Computed values

Task: estimate the r2SCAN meta-GGA result for Ru_Zn in ordered Mg0.25Zn0.75Se (space group P-43m) (an ordered alloy).
Answer: nearest-neighbour Ru–Se distance, charge state -1 2.55 angstrom and off-center displacement of Ru (charge state -1) 0.00 angstrom